DFT (r2SCAN) predicts that Sr3Nb2As4 [R-3m] has a net magnetic moment μ of 0.00 Bohr magnetons per atom.
DFT (r2SCAN) gives Co1 Fe5 Sn2 [#38] a net magnetic moment μ of 1.89 Bohr magnetons per atom.
DFT (r2SCAN) gives Co2 Li1 Mn2 Sb2 [#115] a net magnetic moment μ of 1.00 Bohr magnetons per atom.
DFT (r2SCAN) predicts that O1 Ti2 [#136] has a net magnetic moment μ of 0.00 Bohr magnetons per atom.
DFT (r2SCAN) gives Fe7CuAl14 [P4/mmm] a net magnetic moment μ of 0.00 Bohr magnetons per atom.
r²SCAN+rVV10 gives Al2 As4 Cd1 Ge1 [#121] a net magnetic moment μ of 0.00 Bohr magnetons per atom.
r²SCAN+U gives As2 Cu3 O8 [#2] a net magnetic moment μ of 0.00 Bohr magnetons per atom.
DFT (r2SCAN) gives Ni1 Pd5 Se1 [#123] (remark: the magnetic order is undecided) a net magnetic moment μ of 0.26 Bohr magnetons per atom.
DFT (r2SCAN) gives Ag2Th2N2TeSe [P4mm] a net magnetic moment μ of 0.00 Bohr magnetons per atom.
hybrid DFT (HSE06) predicts that Mn6 O12 W1 [#148] has a net magnetic moment μ of 0.00 Bohr magnetons per atom.
r²SCAN+rVV10 gives O2 Te1 [#19] a net magnetic moment μ of 0.00 Bohr magnetons per atom.
r²SCAN+U gives CuInTc2O6 [R3] a net magnetic moment μ of 0.00 Bohr magnetons per atom.